Crystal, Symmetry, System, Method, Remark, Density of states within about 0.4 eV of the Fermi level [states/eV per atom]
GaAg3Mg4, P4/mmm, "tin substituting for magnesium (8-fold site), on 1 of 16 sublattice sites", TM, doubtful, 0.326